hexagonal AuCu5 in P-62m, hexagonal, neutral Cu monovacancy (next to 3 Au and 9 Cu), 36-atom cell | N12 | density of states within about 0.4 eV of the Fermi level 0.285 states/eV per atom
quadruple perovskite SrFe4Cu3O12 in Im-3, Mn substituting for Cu, 1 in 6 | r²SCAN (remark: doubtful) | density of states within about 0.4 eV of the Fermi level 0.227 states/eV per atom | spin polarisation near the Fermi level 22.64 % | net spin moment of the cell 32.07 μB
orthorhombic AuAgCu2 in Pmmm, orthorhombic, neutral Ag antisite on the Cu site, 32-atom cell | optPBE-vdW | density of states within about 0.4 eV of the Fermi level 0.270 states/eV per atom
orthorhombic Sr5BiAs2 in Fmmm, orthorhombic, Si dopant on an As site, 1 in 8 | vdW-DF3-opt2 | density of states within about 0.4 eV of the Fermi level 0.315 states/eV per atom